DFT results

Formula  Space group  Case  Functional  Remark  Energy of formation [eV]
GaB2AsSb2  Cm  neutral B-on-Ga antisite, 30-atom cell, from the pure elements  PBEsol  -  1.1
trigonal In₅AlN₆  P3m1  neutral aluminum-on-indium antisite (AlIn) (site 5 of 5), supercell size: 36 atoms, reference: pure elements  PBEsol  -  -2.8
tetragonal InSi₂TaO₈  I4̄m2  neutral silicon vacancy (VSi) (site 2 of 2), supercell size: 36 atoms, reference: pure elements  BLYP  doubtful: it includes the strain energy of another functional's geometry  13.1
rhombohedral Al₈BC₅  R3̄m  neutral carbon vacancy (VC) (site 3 of 3), supercell size: 42 atoms, reference: pure elements  PET-OMAD-S (machine-learned potential)  -  1.4